First-principles data

1. B3 beryllium monosulfide: QSGW calculated band gap 5.0 eV [measured: band gap 5.5 eV]
2. Sr3Mg2CoO6 (C2): DFT-r2SCAN density 4.239 g/cm³, mean distance to the nearest neighbour 2.060 Å, lattice constant a 9.823 Å, lattice constant b 5.685 Å, lattice constant c 6.543 Å, β of the conventional cell 90.02 °
3. Mo3S4SeTe (No. 8): rVV10 (remark: without LO-TO splitting) top optical phonon 414 cm⁻¹
4. Nb2RuMo4 (No. 160): DFT-HSE06 (remark: doubtful: it includes the strain energy of another functional's geometry) energy of formation -0.1 eV per atom
5. dhcp palladium, +1.6% uniaxial strain parallel to [11-20]: GFN1-xTB (tight binding) lowest optical phonon at the zone centre (negative if imaginary) 38.61 cm⁻¹
6. MgRuSn (No. 47): DFT-r2SCAN volume 20 Å³ per atom
7. Pd4InGaAl4 (C2/m): DFT-r2SCAN volume 17 Å³ per atom
8. Hf4Ir4BiSb3 (No. 215): r2SCAN+rVV10 energy of formation -1.0 eV per atom
9. B4NP2As (No. 8): DFT-r2SCAN lowest optical phonon at the zone centre (negative if imaginary) 95.51 cm⁻¹
10. NaAg3HfS4 (No. 215), shear strain of +2.25% between the [001] and [110] directions: DFT-PBEsol (remark: without LO-TO splitting) top optical phonon 371 cm⁻¹
11. Ba2Mg2P2O (No. 139): DFT-HSE06 mean electron mass 0.25 electron masses
12. B20 ruthenium monosilicide: rVV10 (remark: without LO-TO splitting) top optical phonon 426 cm⁻¹